Simulation summary

The reaction Ge2H5* → GeH2* + GeH3* (decomposition of an adsorbed fragment; the group's GeH3 moves to a surface Si atom that is bonded to its site, and its Ge atom bonds to a surface Si atom that is bonded to its site) at neighbouring atoms of two dimers in one row (Si-Ge2H5 and Si-H) on clean Si(001)-(2×1) apart from the reaction site (periodic surface cell, 2.36 nm²) was studied in r2SCAN+rVV10 (remark: this method missed its lab check on barriers; a state with two lone dangling bonds may have a lower, spin-polarized form), where its E_a equals 0.52 eV and its reverse activation energy equals 0.69 eV. Within rev-vdW-DF2//r2SCAN+rVV10, the reaction O-MoCl4* + H2 → O-MoHCl3* + HCl (co-reactant's ligand exchange; following O-H* + MoCl5 → O-MoCl4* + HCl; the grafted Mo is bonded to one O of the surface) on α-cristobalite SiO2(101) terminated by 4.9 non-geminal single silanol groups per nm² (periodic surface cell, 1.63 nm²) (remark: r2SCAN+rVV10 missed its lab check on barriers) is found to have an activation energy from the adsorbed state of 0.99 eV, an E_TS − E(separated reactants) of 0.91 eV, an activation energy of the reverse reaction starting from the adsorbed products of 0.23 eV and an overall kinetic barrier for reaction and desorption (largest cumulative climb between any state and a later one) of 1.03 eV.